Calculated properties

DFT-r2SCAN run on zinc-blende ZnSe, iridium replacing zinc (Ir(Zn)) (remark: this charge state isn't settled) finished: distance from the Ir atom to its nearest neighbour, Se (charge +1) = 2.43 Å, displacement of the Ir atom from the lattice site (charge +1) = 0.02 Å